Calculated properties

Q: What does r²SCAN give for a C dangling bond (backed by three Si) near the interface of SiO2 on the polar faces of 4H-SiC (model 2) (0.9 Å into the 4H-SiC from interface 2, the C face, (000-1), of 4H-SiC against SiO2, Fermi level at the VBM of 4H-SiC, against H2 molecules) (remark: one site in one model; not checked against measurements)?
A: The defect formation energy from the H-passivated site, charge state 0 is 2.15 eV and the defect formation energy from the H-passivated site, charge state -1 is 3.53 eV.

Task: estimate the HISS result for an O dangling bond (backed by one Si) near the interface of SiO2 on Si(001) (4.0 Å into the amorphous SiO2 from interface 1, EF at the VBM of Si, vs. H2 molecules) (remark: one site in one model; not checked against measurements).
Answer: defect formation energy from the H-passivated site, charge state -1 2.67 eV

Q: What does r²SCAN give for a Si dangling bond (backed by three Si) near the interface of HfO2/SiO2 on Si(001) (0.6 Å into the Si from interface 1, the upper (001) face of Si against SiO2, Fermi level at the VBM of Si, against H2 molecules) (remark: one site in one model; not checked against measurements)?
A: The defect formation energy from the H-passivated site, charge state +1 is 1.27 eV, the defect formation energy from the H-passivated site, charge state 0 is 1.12 eV and the defect formation energy from the H-passivated site, charge state -1 is 1.69 eV.